Calculated properties

Crystal, Case, Theory, Barrier for diffusion through the framework [RT], Common logarithm of the Henry constant in mmol per gram per bar
SiO₂ of zeolite framework type ATO at a temperature of 264 K and a pressure of 3.5 bar, pure krypton gas, VASP (rev-vdW-DF2), 0.232, 1.28